Calculations on MnFeGa (I4mm) with hybrid DFT (HSE06) (remark: doubtful: it relaxed to a cell whose proportions differ from the given one's by over 8%) yield a D(E) averaged from about 0.4 eV below to about 0.4 eV above EF of 0.422 states/eV per atom, a spin polarisation in the vicinity of the Fermi level of -51.04 % and a highest spin moment of any atom of 4.058 μ_B. Calculations on S-site N (site 2 of 6) in Mo3SnS6Se2 (P3m1) (sublattice concentration 1/18) with GFN1-xTB (tight binding) yield a D(E) averaged from about 0.4 eV below to about 0.4 eV above EF of 0.215 states/eV per atom. With DFT (r2SCAN), we obtain for Zr4Au2ZnHg (Cmmm) a D(E) averaged from about 0.4 eV below to about 0.4 eV above EF of 0.943 states/eV per atom and a ΔH_mix relative to Zr2AuZn (I4/mmm) and Zr2AuHg (I4/mmm) of 6.484 meV atom⁻¹. Calculations on Y-site Lu (site 2 of 2) in SrY4Se5 (R-3m) (doped with 6.25% lutetium) with rMS-RPBEl yield a D(E) averaged from about 0.4 eV below to about 0.4 eV above EF of 0.404 states/eV per atom.